DFT results

## monoclinic Bi6Mo2O15 [C2]
r²SCAN+D4 results
calculated VBM–CBM gap: 2.38 eV

## tetragonal LiBaMgGaSiN4 [I4_1/a]
TASK results
calculated VBM–CBM gap: 3.53 eV